According to HSE06, MgY2HfO6 in P21/c has a calculated widest gap near the Fermi level of 6.423 eV and a calculated gap between filled and empty levels of 6.423 eV.